Simulation summary

crystal  symmetry  case  method  remark  result
amorphous In-Ga-Zn oxide (In:Ga:Zn = 1:3:6)  -  Ga atom (neighbours O at 1.79, 1.82, 1.86 and 1.89 Å; nearest metal Zn at 2.78 Å; 2.76 Å from the defect) at interstitial H (charge 0; as H on metal; nearest metals Zn at 1.8 Å, Ga at 2.8 Å, Zn at 2.9 Å, Zn at 3.0 Å and Zn at 3.2 Å)  HSE06 on r2SCAN geometries  a learned potential made the glass; the structure isn't a minimum in HSE06; this form is never the stable one in HSE06  spin-up minus spin-down s-electron count in the atomic PAW sphere -0.001 electrons; on-site p spin magnetisation within the PAW radius -0.002 electrons; local d spin magnetization in the PAW sphere -0.001 electrons
WO<sub>3</sub>  P2<sub>1</sub>/c  Mg<sub>i</sub>  r2SCAN with HSE06 band edges + a hydrogenic model with r2SCAN's band mass  a lower state may be missing; the host's gap is unsure  (+1/+2) thermodynamic transition level above the valence band edge 3.05 eV; (+1/+2) thermodynamic transition level below the conduction band edge 0.05 eV; (0/+1) thermodynamic transition level above the valence band edge 3.09 eV; (0/+1) thermodynamic transition level below the conduction band edge 0.01 eV
amorphous Si<sub>3</sub>N<sub>4</sub>, surface groups: 4.3 NH<sub>2</sub>/nm² + 4.3 NH/nm²  -  reaction N-H* + WF6 → N-WF5* + HF, 1.16 nm² periodic slab model  r2SCAN+rVV10  this method missed its lab check on barriers; its edge-sharing tetrahedra may be unusually reactive; one patch of a glass that a learned potential made; the adsorbed molecule has a nearly broken bond; the saddle may be that of another motion; the slab has a lower form  activation energy E<sub>a</sub> referenced to the adsorbed state 0.93 eV
gas-phase dissociation GeCl3(OSiMe3)⁻ → GeCl3 + OSiMe3⁻  -  -  ωB97M-V//ωB97X-D3(BJ)  not checked against measurements  dissociation energy at 0 K 3.17 eV
hydroxylated monoclinic ZrO2(-111), with 4.5 bridging OH per nm²  -  band of the bend of OH bonded to two Zr (the higher in wavenumber of 2 such; 4 modes per cell) at the reacting site before the step O-H* + MoO2Cl2 → O-MoO2Cl* + HCl, 1.3 nm² cell  PBEsol  such values missed their lab check in r2SCAN+rVV10  intensity-weighted ⟨ν̃_harm⟩ 761 cm-1
Ru  P6<sub>3</sub>/mmc  (0001) cleavage with H occupying interstitial sites on the fracture plane, 31.58 H atoms/nm² (2 per primitive in-plane cell), charge-neutral supercell, cleaved between atomic layers 2.13 Å apart  r2SCAN+rVV10 on r2SCAN geometries  not checked against measurements  change in rigid work of separation per H atom relative to the pure crystal -0.43 eV; critical stress σ<sub>c</sub> for rigid cleavage, estimated at the r²SCAN peak-stress opening 32.5 GPa; relative change in cohesive strength vs. the pure crystal (estimated at the r2SCAN peak-stress separation) -20.9 %
β-ZrF4(100)  -  reaction Zr(OCH3)* + F* + Si(CH3)3(OCH3)(g) → Zr(OCH3)2* + SiF(CH3)3(g) at a top Zr atom (originally bonded to 6 F), 1.54 nm² cell  RPBE//r2SCAN+rVV10  not checked against measurements; a state may be metastable  reaction energy of the ligand's uptake -0.05 eV
reaction Cu(dmap)2(g) + 4 [AlH(CH3)2]2(g) → CuAl2(s) + 2 Al(dmap)(CH3)2(g) + 4 Al(CH3)3(g) + 4 H2(g)  -  dmap: 1-dimethylamino-2-propoxide  ωB97M(2) with measured sublimation enthalpies and rev-vdW-DF2's formation energy of the solid  the same calculation in ωB97M-V missed its lab check  reaction enthalpy at 298 K -2.74 eV
the reaction W((CH3)3CN)2(N(CH3)2)2* → W((CH3)3CN)(N(CH3)2)2* + (CH3)3CN* on Si-terminated tetragonal WSi2(112)  -  -  r2SCAN+rVV10//rev-vdW-DF2  this method puts whole depositions too far uphill  reaction energy for separately adsorbed reactants and products -1.63 eV
bare hexagonal La2O3(0001)  -  surface O atom (bonded to 3 La, and to Hf of the adsorbate; 0.5 Å above the adsorbate-free surface's top heavy atom) beside the adsorbed product of the step Hf(NMe2)4 → Hf(NMe2)3* + NMe2*, coverage 0.83 per nm²  r2SCAN ΔSCF on r2SCAN+rVV10 geometries  its lab check passed, but had no case like this; the product may have lower forms; a little less sure, as it converged slowly  O 1s binding energy (referenced to the vacuum level of the adsorbate-free surface, calibrated to one measured line) 533.40 eV
fluorinated α-Al<sub>2</sub>O<sub>3</sub> (0001) surface with an F coverage of 15.3 nm⁻²  -  top Al atom (originally bonded to 3 O and 3 F) carrying 1 acnac (the surface has 1 F fewer; acnac = 4-iminopent-2-en-2-olate), in-plane supercell area: 1.37 nm2  r2SCAN+rVV10  -  net Bader charge on the Al atom 2.60 e; total Bader charge on the ligands -0.77 e; Δz(Al), outward positive 1.81 Å; shortest Al-surface bond distance, d<sub>min</sub> 1.69 Å; number of surface atoms still bonded to the Al atom 2
Au  Fm-3m  Cr<sub>Au</sub>  RPBE + defect scattering theory  the functionals differ widely  dρ_0/dc (c → 0) 2.13 μΩ cm per at.%
amorphous phase of In-Ga-Zn-O with 1:1:2 cation stoichiometry  -  O atom (neighbours Ga at 1.80 Å (which has 4 O), Ga at 1.84 Å (4 O), Zn at 2.07 Å (4 O)), no defects, quench #2, broadening = 1 eV, energy calibrated to expt. ZnO peak  r2SCAN with a full core hole  not checked against measurements; a learned potential made the glass  O K-edge XANES peak height (absolute cross section, peak 1 of 3) 0.95 Mb; maximum cross-section σ<sub>max</sub> of O K-edge absorption peak 2 of 3 1.21 Mb; absolute height of the 3rd of 3 oxygen K-edge absorption peaks 0.67 Mb
Pd(111) with adsorbed SiCl<sub>4</sub> and no other surface species or termination layer  -  coverage 0.95 per nm², reacted: split into SiCl3 (on Pd) and Cl (on Pd), 1 Si-Cl bond opened  rev-vdW-DF2  the same calculation in r2SCAN+rVV10 missed its lab check; other products may be lower  ΔE<sub>ads</sub>, reactive, from the gas phase (exothermic < 0) -1.95 eV
In-doped Si<sub>3</sub>Ge (P-4m2, 1.56% of Ge sites substituted, 1.9×10²⁰ cm⁻³)  -  ordered alloy, periodic dopants in charge state q = 0, undoped lattice parameters from r2SCAN, w/o SOC  TASK on r2SCAN geometries  not checked against measurements; the Fermi level is uncertain  energy difference between the valence band edge and the Fermi level (E<sub>v</sub> − E<sub>F</sub>) 0.119 eV; E<sub>C</sub> − E<sub>F</sub> 0.812 eV
Mo(110)-(2×1) with 0.5 ML of O in threefold hollow sites  -  O atom (bonded to H and C, and to 2 Mo of the surface) of intact adsorbed MeOH, adsorbed at a surface density of 0.89 × 10¹⁴ per cm²  r2SCAN on r2SCAN+rVV10 geometries  -  O Bader charge (ground state) -1.24 e; Bader atomic charge q(O) in the core-hole final state, hole charge counted -0.85 e; Bader electron gain ΔN of the adsorbate in response to core ionization (overestimates the transferred charge) 0.37